DFT results

## ZrN in Fm-3m, Ta on Zr's site at the coherent twin boundary through the cations on (111)
r2SCAN results
Q<sub>Bader</sub>(Ta), site nearest the fault plane: 1.61 e
d<sub>min</sub>(Ta–X) at the site nearest the fault plane, X = any neighboring atom: 2.282 Å
Bader charge of Ta far from the fault: 1.98 e
nearest-neighbor distance of Ta far from the fault: 2.238 Å
defect relaxation volume away from the fault, in the bulk-like region: -3.4 Å^3

## bare TiN(100), Ta atom (in Cl4Ta; bonded to 4 Cl, and to N of the surface) of the adsorbed product of the step TaCl5 → TaCl4* + Cl*, coverage 0.86 per nm²
r2SCAN on r2SCAN+rVV10 geometries results
remark: the product may have lower forms
initial-state Bader charge of Ta (no core hole): 1.93 e
atoms-in-molecules (AIM) charge on Ta with the core vacancy present and its charge counted: 1.43 e
Bader electrons gained by the adsorbate upon core-hole creation (overestimates the charge transfer): 1.32

## clean (110) surface of tantalum, surface Ta atom (bonded to 10 Ta, and to Si of the adsorbate; level with the adsorbate-free surface's top heavy atom) beside the adsorbed product of the step SiH4 → SiH3* + H*, coverage 0.81 × 10¹⁴ cm⁻²
r2SCAN on r2SCAN+rVV10 geometries results
remark: the product may have lower forms
initial-state Bader charge of Ta (no core hole): 0.09 e
atoms-in-molecules (AIM) charge on Ta with the core vacancy present and its charge counted: -0.66 e